formula	system	method	shortest Ta–Rh interatomic distance [angstrom]	Bader charge of the Ta solute [e]	additional expansion perpendicular to the boundary plane vs. the clean boundary [angstrom]
Ta-decorated Σ5 (310)[001] symmetric tilt GB in face-centred cubic Rh	substitutional (Rh replaced), solute loading 1.09 atoms per nm²	r2SCAN	2.63	1.64	0.02